DFT results

[HSE06, as a correction to r²SCAN+rVV10] triclinic barium hexafluoroantimonate (001) (space group P1̄): IP_HSE06 = 12.48 eV, EA (HSE06, most stable surface) = 4.92 eV
[HSE06, as a correction to r²SCAN+rVV10] SrCaSi (space group Pnma), (010) surface: IP_HSE06 = 3.18 eV, depth of the HSE06 conduction band minimum below the vacuum level = 2.35 eV
[HSE06, as a correction to r²SCAN+rVV10] monoclinic hafnium trisulfide (001) (space group P2₁/m): IP_HSE06 = 6.44 eV, EA (HSE06, most stable surface) = 4.57 eV
[HSE06, as a correction to r²SCAN+rVV10] monoclinic AgGaSeS (010) (space group Cc): IP_HSE06 = 6.18 eV, EA (HSE06, most stable surface) = 4.27 eV